Compound, Space group, Case, Theory, Calculated energy gap [eV]
P2WO8, P-3m1, -, GGA-PBEsol, 1.7
ordered SnS0.5Se1.5, R-3m, "free-standing 2D crystal, 1 layer", HSEsol, 1.5